Task: estimate the ωB97X-D3(BJ) result for gaseous MnEt(CO)4 (name: tetracarbonyl(ethyl)manganese).
Answer: Hirshfeld charge on Mn -0.02 e, net Hirshfeld charge on the Et ligand 0.00 e, Hirshfeld q_min(CO ligand) -0.04 e and most positive Hirshfeld charge on a single CO ligand 0.04 e

Q: What does ωB97X-D3(BJ) give for gaseous MnCp(C2Me2)(CO)⁺ (doublet, cation of: (2-butyne)(carbonyl)(cyclopentadienyl)manganese) (remark: a ground state's spin is unsure)?
A: The Hirshfeld charge on Mn is 0.23 e, the Cp ligand charge (Hirshfeld) is 0.40 e, the Hirshfeld charge on the 2-butyne ligand is 0.27 e, the Hirshfeld (stockholder) charge of bound CO is 0.11 e, the Mn Hirshfeld spin population is 1.10 and the total Hirshfeld spin population of the C5H5 fragment is -0.03.

Q: What does ωB97X-D3(BJ) give for gaseous MnCp(CO)2(OH2) (name: aquadicarbonyl(cyclopentadienyl)manganese)?
A: The Hirshfeld charge on Mn is 0.02 e, the Cp ligand charge (Hirshfeld) is 0.00 e, the q_Hirshfeld per CO ligand is -0.12 e and the ligand charge (Hirshfeld), aqua is 0.22 e.